Computed values

Task: estimate the r²SCAN on r²SCAN+rVV10 geometries result for a surface O atom (bonded to H and 2 Hf, and to Mo of the adsorbate; 0.2 Å above the adsorbate-free surface's top heavy atom) beside the adsorbed product of the step O-H* + MoO2Cl2 → O-MoO2Cl* + HCl on monoclinic HfO2(001) hydroxylated to 7.6 bridged OH groups/nm² (coverage = 0.95/nm2) (remark: the product may have lower forms).
Answer: Bader charge of O (ground state) -1.33 e and Bader charge of O (with the core hole, counting its charge) -0.83 e

Task: estimate the DFT (r2SCAN) result for a Ga atom (bonded to 5 O; to 4 O without the defect; 3.22 Å from the defect) at an O vacancy holding one H (charge +1; as H on metal; the missing O was bonded to 2 Ga and 2 Zn; nearest metals Zn at 1.7 Å, Ga at 1.7 Å, Ga at 2.3 Å, Zn at 2.6 Å and Zn at 3.6 Å) in amorphous InGaZnO4 (remark: such values missed their lab check; a learned potential made the glass).
Answer: quadrupole coupling C_Q of ⁷¹Ga 29.8 MHz and field-gradient asymmetry η 0.31

Task: estimate the DFT (r2SCAN) result for the Be_Ga–H_i complex in GaAs (0 charge state, C_3v configuration).
Answer: bond length H-As (at the defect, 64-site cell, one k-point) 1.530 Å, bond length Be-H (at the defect, 64-site cell, one k-point) 1.736 Å and net spin moment 0 μB

Q: What does RPBE//rev-vdW-DF2 give for cyclo[C(CHC)CHCHCHCHCH](ads) on Ru(10-11) (remark: the same calculation in rev-vdW-DF2 missed its lab check)?
A: The formation energy (against CH4(g) and H2(g)) is 8.65 eV.

Task: estimate the r²SCAN+rVV10 result for Lu-Ta co-doped m-ZrO2 (P21/c), 3.12 cat% Lu and 3.12 cat% Ta (zero external stress, random alloy modelled by one Zr30LuTaO64 SQS).
Answer: mean static permittivity (at fixed strain) 19.9, lowest principal static permittivity (at fixed strain) 16.1, middle principal static permittivity (at fixed strain) 20.9 and highest principal static permittivity (at fixed strain) 22.6

Q: What does RPBE//rev-vdW-DF2 give for Al(N(CH3)2)(acac) adsorbed on Al-terminated θ-CuAl2(001) (acac: acetylacetonate) (remark: the same calculation in rev-vdW-DF2 missed its lab check)?
A: The formation energy (against Al(s), CH4(g), H2O(g), NH3(g) and H2(g)) is 6.24 eV.

Q: What does PBE0-D3(BJ) give for the gas-phase reaction SiH2Br2 + H2O → SiH2Br(OH) + HBr?
A: The reaction enthalpy at 298 K is -3.8 kJ/mol and the reaction entropy at 298 K and 1 bar is 7 J/(mol K).

Task: estimate the PBE0-D3(BJ)//ωB97X-D3(BJ) result for gaseous tBu-amd (name: the neutral radical of the N,N'-di-tert-butylacetamidinato ligand) (remark: not checked against measurements).
Answer: vertical ionization energy 8.38 eV, adiabatic ionization energy (the cation is rearranged) 5.19 eV, vertical electron affinity 1.70 eV and anion vertical detachment energy 1.97 eV

Task: estimate the RPBE//rev-vdW-DF2 result for SiBr2Cl on Si-terminated TaSi2(10-12) (remark: the same calculation in rev-vdW-DF2 missed its lab check; some starts fell apart, so it may be short-lived).
Answer: formation energy (against HCl(g), SiH4(g), HBr(g) and H2(g)) -2.16 eV

Task: estimate the DFT-LDA result for polar orthorhombic (Pca21) Hf0.5Zr0.5O2 with La on 6.25% of the cation sites and F on 3.12% of the anion sites (stress-free, one quasi-random Hf15Zr15La2O62F2 cell, single domain, axis 1 the long one and 3 along the polarization as counted from fluorite) (remark: not checked against measurements).
Answer: elastic constant C44 85 GPa, elastic constant C55 85 GPa and elastic constant C66 121 GPa

Q: What does rev-vdW-DF2 give for Cu in place of one Rh atom 2.2 Å below the Rh(111) surface (remark: this method missed its lab check on pure metals)?
A: The substitution energy (Cu taken from solid Cu, Rh returned to solid Rh) is 0.30 eV and the segregation energy (from the like site 4.3 Å deep, negative if this site is favored) is -0.22 eV.

Task: estimate the ωB97M-V/C-PCM//B3LYP-D4 result for the aqueous cleavage of the Hf-O bond of Hf(OH)3-OTi(OH)3 (a cluster model of doped or mixed HfO2) by HCl (explicit solvation by 3 extra waters, 1 molar etchant in preassociated form, bond from metal to entering group formed first) (remark: this method missed its lab check; the metal has fewer neighbors than in many solids, so may react far more easily than its film; the metal may hold too few waters; ωB97M-V's barriers on metals are below measured ones; forms with a further bridge, which can be much lower, were left out).
Answer: Gibbs energy barrier at 25 °C (largest rise from the reactants or any minimum reached first) 94.9 kJ/mol and log10 of the Eyring rate per bond in s⁻¹ (25 °C, 1 mol/L of preassociated etchant) -3.8

Q: What does r²SCAN+rVV10 give for the reaction [CH3O]* + Mo(NtBu)2(NMe2)2 → NMe2* + [CH3O]Mo(NtBu)2(NMe2) (Mo(NtBu)2(NMe2)2 = bis(tert-butylimido)bis(dimethylamido)molybdenum) at a full inhibitor layer of trimethoxy(propyl)silane (bound by Si(nPr)(OMe)3 → SiC5H13O2* + CH3O*; 1.7 per nm²), less one molecule per cell, on clean (100) surface of TiN (1.78 nm² supercell) (remark: not checked against measurements; in the adsorbed product the ligand only bridges to the surface)?
A: The reaction energy (from the separated reactants to the adsorbed products) is -0.51 eV.

Q: What does transition-state theory on rev-vdW-DF2//r²SCAN+rVV10 give for the reaction HfCl4 → HfCl3* + Cl* at a full inhibitor layer of pyridine (bound by pyridine → C5H4N* + ½ H2; 4.6 per nm²), less one molecule per cell, on bare Mo(110) (1.54 nm² cell, gas at 10 Pa) (remark: not checked against measurements; an unconfirmed saddle; the inhibitors move aside, over an unknown barrier; the product can fall back, so it assumes a further step that takes 1 s; with estimated vibrations)?
A: The log10 of the net rate per site in s⁻¹, ignoring competing reactions (150 °C) is -4.9, the log10 of the net rate per site in s⁻¹, ignoring competing reactions (250 °C) is -6.3 and the log10 of the net rate per site in s⁻¹, ignoring competing reactions (350 °C) is -7.4.

Task: estimate the PBEsol at r²SCAN's lattice result for the Si_In–V_In complex in InP (charge -2, Cs symmetry, local vibrational mode: the 3rd highest of 6 found about its light atoms) (remark: further local modes may be missing).
Answer: harmonic wavenumber (64-site cell, one k-point) 379 cm-1

Q: What does harmonic transition-state theory on r²SCAN+rVV10//rev-vdW-DF2 give for the reaction H2* → 2 H* on Si-terminated tetragonal MoSi2(112) precovered with 16.9 Si per nm² (surface cell area 1.24 nm²) (remark: the same calculation in rev-vdW-DF2 missed its lab check on clean surfaces' barriers; the surface itself rearranges; the layer rearranges into a lower form than its reference; the layer has a lower arrangement that the search missed; counts from the reactant's rearranged layer)?
A: The log10 of the forward rate constant in s⁻¹ (200 °C) is 3.5, the log10 of the forward rate constant in s⁻¹ (300 °C) is 4.7, the log10 of the forward rate constant in s⁻¹ (400 °C) is 5.5 and the log10 of the backward rate constant in s⁻¹ (300 °C, per site at unit coverages) is -6.5.

Q: What does r²SCAN+rVV10 give for w-Al0.67Sc0.33N:Y with Y at 8.33% of cation sites ((0001) film, ε_xx = ε_yy = 0%, single SQS cell (Al28Sc16Y4N48)) (remark: not checked against measurements)?
A: The longitudinal sound speed along c at open circuit is 8.33 km/s.

Q: What does scalar-relativistic r²SCAN give for an isolated pair of neutral Au atoms (lowest electronic state found, spin-unrestricted)?
A: The net number of unpaired spins (0.5 Å apart) is 0.00, the net number of unpaired spins (0.6 Å apart) is 0.00, the net number of unpaired spins (0.7 Å apart) is 0.00, the net number of unpaired spins (0.8 Å apart) is 0.00, the net number of unpaired spins (0.9 Å apart) is 0.00 and the net number of unpaired spins (1 Å apart) is 0.00.

Q: What does ωB97M-V//ωB97X-D3(BJ) give for gaseous BF(NH2)2 (name: diaminofluoroborane)?
A: The N 2p share of the orbital emptied by vertical ionization is 100 % and the root-mean-square radius of the orbital emptied by vertical ionization is 1.6 Å.

Q: What does ωB97M-V//ωB97X-D3(BJ) give for the gas-phase dissociation GaMe(OtBu)⁺ → GaMe⁺ + OtBu (remark: not checked against measurements)?
A: The dissociation energy at 0 K is 3.87 eV.

Task: estimate the RPBE//r²SCAN+rVV10 result for the reaction N-H* + SiMe(NMe2)3 → N-SiMe(NMe2)2* + HNMe2 (first ligand exchange) on β-Si3N4(0001) with 6.0 NH2 and 6.0 NH per nm² (1.50 nm² cell) (remark: r2SCAN+rVV10 missed its lab check on barriers).
Answer: activation barrier (from the adsorbed state) 2.68 eV, transition-state energy (relative to the separated reactants) 3.13 eV, reverse barrier (from the adsorbed products) 2.45 eV and overall barrier (largest rise from any state to a later one, desorption included) 3.13 eV

Task: estimate the r²SCAN+rVV10 result for one Ne atom in hydrogenated amorphous silicon, with 10% H (modelled as H12Si108) (at one cell's lowest site, centred 2.27 Å from the nearest atom of the undisturbed glass, closest contact Ne to H 2.35 Å, at rest) (remark: a learned potential made the glass).
Answer: harmonic wavenumber of the guest with the glass held still (highest mode) 140 cm-1, harmonic wavenumber of the guest with the glass held still (2nd highest mode) 50 cm-1 and harmonic wavenumber of the guest with the glass held still (3rd highest mode) 40 cm-1

Q: What does r²SCAN+rVV10 give for polar orthorhombic (Pca21) HfO2 with Be on 3.12% of the cation sites and compensating vacancies on 1.56% of the O sites ((111) film, ε_xx = ε_yy = +2%, single SQS cell (Hf31BeO63)) (remark: not checked against measurements)?
A: The lattice constant a is 5.280 Å, the lattice constant b is 5.077 Å and the lattice constant c is 5.060 Å.

Task: estimate the LAK ΔSCF on r²SCAN geometries result for a Zn atom (neighbours O at 1.82, 1.91 and 1.94 Å; nearest metal Zn at 2.87 Å; 2.49 Å from the defect) at interstitial H (charge +1; as a hydroxyl; nearest metals Zn at 2.4 Å, Zn at 2.5 Å, Zn at 2.5 Å, Zn at 2.6 Å and Ga at 2.8 Å) in amorphous mixed oxide of indium, gallium and zinc in the atomic proportions 1:3:6 (remark: not checked against measurements; a learned potential made the glass; without the cell's charged background, about 0.2 eV higher per unit of positive charge).
Answer: core-level Zn 2p binding-energy shift (relative to its element's mean in the defect-free film) 1.15 eV

Q: What does transition-state theory on rev-vdW-DF2//r²SCAN+rVV10 give for the reaction [C4H9S]* + Hf(NEtMe)4 → NEtMe* + [C4H9S]Hf(NEtMe)3* (Hf(NEtMe)4 = tetrakis(ethylmethylamido)hafnium) at a full inhibitor layer of butanethiol (bound by BuSH → C4H9S* + ½ H2; 6.1 per nm²), less one molecule per cell, on clean Cu(111) surface (cell footprint 1.48 nm², gas pressure set to 10 Pa) (remark: not checked against measurements; a higher saddle may lie on the way; a product has no bond to the surface, and might desorb; a surface atom is drawn up, over an unknown barrier; an inhibitor lifts off the surface, over an unknown barrier; an unconfirmed saddle; the product can fall back, so it assumes a further step that takes 1 s; the separated products may be too high; with estimated vibrations)?
A: The log10 of the net rate per site in s⁻¹, ignoring competing reactions (150 °C) is -33.7, the log10 of the net rate per site in s⁻¹, ignoring competing reactions (250 °C) is -30.4 and the log10 of the net rate per site in s⁻¹, ignoring competing reactions (350 °C) is -28.2.

Q: What does LAK on r²SCAN geometries give for a Zn atom (bonded to 5 O; to 4 O without the defect; 2.34 Å from the defect) at an O vacancy holding one H (charge -1; as H on metal; the missing O was bonded to 2 In and 2 Zn; nearest metals Zn at 1.8 Å, In at 2.0 Å, Zn at 2.3 Å, In at 2.7 Å and In at 3.7 Å) in amorphous In-Ga-Zn oxide (In:Ga:Zn = 5:1:6) (remark: such values missed their lab check; a learned potential made the glass; it may ionize in a larger cell; metals trap two of the electrons, and in HSE06 such forms are almost never as stable as charge +1)?
A: The quadrupole coupling C_Q of ⁶⁷Zn is 34.3 MHz.

Q: What does PBEsol ΔSCF on r²SCAN+rVV10 geometries give for a C atom (in C4H12HfN2; bonded to 3 H and N; C-N 1.47 Å; one of 3 alike) of the adsorbed product of the step Hf(NMe2)3* → Hf(NMe2)2* + NMe2* (earlier: Hf(NMe2)4 dissociates at its bond to NMe2) on bare w-ZnO(10-10) (coverage = 0.75/nm2) (remark: its lab check passed, but had no case like this; the product may have lower forms)?
A: The core-level C 1s binding energy (from the vacuum level of the adsorbate-free surface, calibrated to one measured line) is 290.61 eV.

Task: estimate the transition-state theory on r²SCAN+rVV10 result for (cyclopentadienyl)tris(dimethylamido)hafnium adsorbed on a full inhibitor layer of 1,3-dimethylimidazol-2-ylidene (bound by IMe + H* → C5H9N2*; 0.7 per nm²) on amorphous SiO2 with 4.1 OH per nm² (1.45 nm² cell) (remark: not checked against measurements; one patch of a glass that a learned potential made; the slab has a lower form; with estimated vibrations).
Answer: log10 of the rate constant of molecular desorption in s⁻¹ (150 °C) 12.2

Q: What does r²SCAN+rVV10 give for the reaction Mo(NtBu)2(NMe2)2 → Mo(NtBu)(NMe2)2* + NtBu* (Mo(NtBu)2(NMe2)2 = bis(tert-butylimido)bis(dimethylamido)molybdenum) at a full inhibitor layer of acetylacetone (enol) (bound by Hacac → C5H7O2* + ½ H2; 2.7 per nm²) on clean W(110) surface (1.48 nm² supercell) (remark: not checked against measurements; from a constrained structure, not a true saddle)?
A: The transition-state energy (relative to the separated reactants) is 7.71 eV, the activation barrier (from the adsorbed state) is 8.61 eV and the shift of the transition-state energy by the inhibitor (inhibited less uninhibited surface, each at its best site) is 12.89 eV.

Task: estimate the DFT (PBEsol) result for Al at the Ru(0001)/TiN(111) coincidence interface with Ti-terminated TiN (one solute atom per 1.01 nm², with TiN strained 0.3% and 0.3% to fit a 16:13 surface-cell match at 13.9° rotation) (remark: the same calculation in r2SCAN missed its lab check; an idealized interface, with no sites tried inside the TiN; the conductor would break within itself first).
Answer: Rice-Wang change in the work of separation per solute atom (negative if embrittling) (solute on the TiN fracture surface) 0.89 eV

Task: estimate the PBE0-D3(BJ)/SMD//B3LYP-D4 result for the aqueous reaction Si(NHSiH3)2F-NHSiH3 + H2F3⁻ (Si–N scission, SiN_x cluster model) (3 extra explicit H2O, [etchant] = 1 M, associative pathway) (remark: this method missed its lab check; ωB97M-V's Si-N barriers are far below those from measured etch rates).
Answer: Gibbs energy barrier at 25 °C (largest rise from the reactants or any minimum reached first) 49.1 kJ/mol and log10 of the Eyring rate per bond in s⁻¹ (25 °C, 1 mol/L of etchant) 4.2

Task: estimate the DFT (r2SCAN) result for the Zn_Si–O_i complex in Si (energetically preferred configuration in each charge state).
Answer: relaxation volume (charge -1, Fermi level at the valence band top) 12.3 Å³, relaxation volume (charge -1, Fermi level at the conduction band bottom) 15.1 Å³, slope of the formation energy with tensile biaxial strain in the (001) plane (charge -1, Fermi level at the valence band top, minimum over orientations) -116 meV/%, slope of the formation energy with tensile biaxial strain in the (001) plane (charge -1, Fermi level at the valence band top, maximum over orientations) -49 meV/%, slope of the formation energy with tensile strain under uniaxial stress along [110] (charge -1, Fermi level at the valence band top, minimum over orientations) -113 meV/% and slope of the formation energy with tensile strain under uniaxial stress along [110] (charge -1, Fermi level at the valence band top, maximum over orientations) 4 meV/%